Calculated properties

1. Ir thermal ALD on Ir(111) with IrH(CO)4 as the precursor and CH3OH as the co-reactant, doses: 10 Pa for 2 s then 100 Pa for 10 s, with 5 s purges: a mean-field microkinetic model on r2SCAN+rVV10//rev-vdW-DF2 (worse than guessing on published processes) (remark: this model missed its lab check; the model has no sink for the precursor's carbon, so any that stays limits growth; unlimited, CVD-like growth from an endless supply of gas, with solid C favoured) net Ir growth per cycle (200 °C) 310 atoms/nm², net Ir growth per cycle (300 °C) 34000 atoms/nm², net Ir growth per cycle (400 °C) 120000 atoms/nm²
2. wurtzite AlN with 83.3% Ga on the cation sublattice, 0 GPa, one Ga40Al8N48 quasirandom supercell, lowest of the unconstrained ferroelectric switching paths found, 48 formula units: LDA (remark: not checked against measurements) switching barrier 117.6 meV per formula unit
3. the gas-phase reaction RuCp2 + Si(OH)4 → Ru(OSi(OH)3)Cp + CpH, second reactant: a molecular model of a silanol, in a model with no Si-H; surface modeled: silica: PBE0-D3(BJ)//ωB97X-D3(BJ) (remark: not checked against measurements; the saddle lies below the separated products) activation enthalpy at 298 K (from separated reactants, singlet path) 179.2 kJ/mol
4. amorphous In-Ga-Zn-O (In:Ga:Zn = 2:2:1), In atom (bonded to 6 O; to 5 O without the defect; 2.41 Å from the defect) at interstitial H (charge +1; as a hydroxyl; nearest metals In at 2.4 Å, In at 2.6 Å, Ga at 2.7 Å, In at 3.1 Å and In at 3.3 Å): r2SCAN (remark: such values missed their lab check, which had only other elements; a learned potential made the glass; includes a lasting rearrangement of the glass) quadrupole coupling C_Q of ¹¹⁵In -123 MHz, field-gradient asymmetry η 0.82
5. the gas-phase dissociative ionization e⁻ + AlCl(OH) → Al(OH) + Cl⁺ + 2 e⁻: PBE0-D3(BJ)//ωB97X-D3(BJ) (remark: not checked against measurements) thermochemical threshold energy at 0 K 16.07 eV
6. aqueous cleavage of the Sb-O bond of Sb(OH)2-OSb(OH)2 (a cluster model of the native oxide of a III-V compound of Sb) by H3PO4, extra explicit waters: 3, etchant: 1 M, mechanism: associative: LC-ωPBE-D3(BJ)/SMD//B3LYP-D4 (remark: this method missed its lab check) Gibbs energy of the reactant complex relative to the separated reactants (25 °C) 12.5 kJ/mol, Gibbs energy of the first transition state relative to the separated reactants (Sb-O forms and H transfer, 25 °C) 18.9 kJ/mol, Gibbs energy of the intermediate relative to the separated reactants (adduct, 25 °C) 5.6 kJ/mol, Gibbs energy of the product complex relative to the separated reactants (25 °C) 7.9 kJ/mol
7. Cu2O(100) with 5.6 bridging OH/nm² (model of native copper oxide), HfCl4 adsorbed on a full inhibitor layer of butylphosphonic acid (bound by BuPO3H2 + OH* → PC4H10O3* + H2O; 5.6 per nm²), surface cell area 1.43 nm², p = 10 Pa: transition-state theory on HSE06-D3(BJ)//r2SCAN+rVV10 (remark: not checked against measurements; with estimated vibrations) log10 of the equilibrium fractional coverage by the intact molecule, ignoring reactions (250 °C) -9.9
8. reaction of Ti(N(CH3)2)2Cl2* with Al(CH3)3* to give Ti(N(CH3)2)2Cl* and Al(CH3)3Cl* on Al-terminated γ-TiAl(110): RPBE//rev-vdW-DF2 (remark: this method puts whole depositions too far uphill) reaction energy (each species adsorbed separately) -0.06 eV